DFT results

* PtPdGeSi [Pm]: DFT (PBEsol) ΔH$_{f}$ -0.61 eV per atom
* ZnSiO$_{3}$ [Imm2], N substituting for O (site 4 of 4), 8.33% N: r2SCAN meta-GGA total magnetization of the cell 1 Bohr magnetons, maximum local spin moment 0.536 Bohr magnetons